Simulation summary

Compound  Space group  System  Functional  Remark  γ_surf [J/m2]
CoPtF6  R-3  (10-10) surface, 5.8 Å film  r2SCAN+rVV10  doubtful: it includes the strain energy of another functional's geometry  0.74